Simulation summary

When C8H16N2O6Zn [P21/c] is calculated with r2SCAN+rVV10, the E above hull is 118 meV/atom, the cohesive energy of the solid is 4.42 eV atom⁻¹ and the D_calc is 1.94 g/cm^3.